Task: estimate the DFT-HSE06 result for a pair made of a Si-on-C antisite and substitutional B on the C site in 4H-SiC (4H polytype, charge 0, spin 1/2, on the quasi-cubic site of C and the quasi-cubic site of C, about C1 symmetry, nucleus: Si with 3 C at 1.88 to 1.89 Å and 1 B at 1.98 Å, 1.98 Å from the atom with the most spin) (remark: the isotropic part lacks core polarization).
Answer: Si-29 contact hyperfine constant -78.5 MHz and ²⁹Si anisotropic hyperfine parameter b (with A∥ = a + 2b) -15.9 MHz

Task: estimate the PBEsol on HSE06 geometries result for a pair made of Ni at an interstitial site and In at a substitutional site in diamond cubic Si (Fd-3m) (charge 0, spin 1/2, about Cs symmetry, nucleus: Si with 4 Si at 2.33 to 2.45 Å and 1 Ni at 2.37 Å, 2.37 Å from the atom with the most spin, mean of 2 alike) (remark: the isotropic part lacks core polarization).
Answer: Si-29 contact hyperfine constant 5.19 MHz and ²⁹Si anisotropic hyperfine parameter b (with A∥ = a + 2b) 0.88 MHz

Task: estimate the PBEsol on HSE06 geometries result for a pair made of substitutional Ti on the Si site and a Si-on-N antisite in beta-Si3N4 (charge 0, spin 1/2, on the N site with 3 Si at a mean 1.73 Å, about Cs symmetry, nucleus: Si with 3 N at 1.73 to 1.82 Å and 1 Ti at 2.32 Å, 2.32 Å from the atom with the most spin) (remark: the isotropic part lacks core polarization).
Answer: Si-29 contact hyperfine constant 48.0 MHz and ²⁹Si anisotropic hyperfine parameter b (with A∥ = a + 2b) 2.55 MHz

Q: What does PBEsol on HSE06 geometries give for a pair made of a N-on-O antisite and substitutional B on the Si site in orthorhombic Si2N2O (Cmc21) (charge -1, spin 1/2, about C1 symmetry, nucleus: Si with 1 O at 1.63 Å and 3 N at 1.70 to 1.75 Å, 3.93 Å from the atom with the most spin) (remark: the isotropic part lacks core polarization)?
A: The Si-29 contact hyperfine constant is -8.48 MHz and the ²⁹Si anisotropic hyperfine parameter b (with A∥ = a + 2b) is -1.03 MHz.